Q: What does PBE+D3(BJ) give for SiGeO4 (space group F-43m)?
A: The calculated band-gap energy is 4.29 eV.

Q: What does PBE give for Ga3SbPAs (space group Pmm2) (m/n superlattice, m = 1, n = 1)?
A: The volume per atom is 25.2 Å³ per atom.

Task: estimate the PBEsol result for NaAgCl2 (sodium silver chloride) (space group P4/nmm) (m/n superlattice, m = 2, n = 2).
Answer: orientationally averaged effective hole mass (harmonic average) 0.723 m0

Task: estimate the PET-MAD-S 1.6 (machine-learned potential) result for ZrTaGe2 (zirconium tantalum germanide) (space group Pmmm).
Answer: formation enthalpy -0.30 eV atom⁻¹